compound & symmetry & case & theory & remark & result \\
\hline
β-Si$_{3}$N$_{4}$ & - & P substitutional on Si neighboring a P substitutional on Si, charge +1, spin 1/2, about C1 symmetry, nucleus: N with 1 P at 1.69 Å and 2 Si at 1.72 to 1.76 Å, 1.69 Å from the atom with the most spin & hybrid DFT (HSE06) & this charge is never the stable one & isotropic hyperfine parameter A$_{iso}$ of ¹⁴N 48.3 MHz; dipolar hyperfine coupling T of ¹⁴N (A∥ = A$_{iso}$ + 2T) 4.37 MHz; C$_{Q}$(¹⁴N) -2.74 MHz; η$_{Q}$ 0.65; ∫(ρ↑ − ρ↓) dV over the atom's Voronoi cell 0.099 electrons; site-projected net spin of s character (PAW sphere) 0.015 electrons \\
Si$_{2}$N$_{2}$O & Cmc2$_{1}$, #36 & Fe substitutional on Si, charge +1, spin 3/2, about C1 symmetry, nucleus: N with 2 Si at 1.75 to 1.76 Å and 1 Fe at 1.79 Å, 1.79 Å from the atom with the most spin & DD-PBE0 on HSE06 geometries & the ground state is unsure & isotropic hyperfine parameter A$_{iso}$ of ¹⁴N 2.68 MHz; dipolar hyperfine coupling T of ¹⁴N (A∥ = A$_{iso}$ + 2T) -7.02 MHz; C$_{Q}$(¹⁴N) 3.27 MHz; ∫(ρ↑ − ρ↓) dV over the atom's Voronoi cell -0.203 electrons \\
wurtzite AlN & - & H at an interstitial site neighboring interstitial N, charge +1, spin 1/2, about C1 symmetry, nucleus: N with 1 N at 1.34 Å and 2 Al at 1.85 to 1.86 Å, part of the defect and with the most spin & hybrid DFT (HSE06) & - & isotropic hyperfine parameter A$_{iso}$ of ¹⁴N 23.8 MHz; dipolar hyperfine coupling T of ¹⁴N (A∥ = A$_{iso}$ + 2T) 34.1 MHz; C$_{Q}$(¹⁴N) -4.97 MHz; η$_{Q}$ 0.13; ∫(ρ↑ − ρ↓) dV over the atom's Voronoi cell 0.638 electrons; site-projected net spin of s character (PAW sphere) 0.016 electrons \\
hexagonal GaN & - & vacancy on the Ga sublattice neighboring F at an interstitial site, charge +1, spin 3/2, about C3v symmetry, nucleus: N with 4 Ga at 1.94 to 1.96 Å, 2.95 Å from the atom with the most spin, mean of 6 alike & PBEsol on HSE06 geometries & a state with opposed spins is lower; the ground state is unsure & isotropic hyperfine parameter A$_{iso}$ of ¹⁴N 1.28 MHz; dipolar hyperfine coupling T of ¹⁴N (A∥ = A$_{iso}$ + 2T) 0.89 MHz; C$_{Q}$(¹⁴N) 0.14 MHz; ∫(ρ↑ − ρ↓) dV over the atom's Voronoi cell 0.051 electrons \\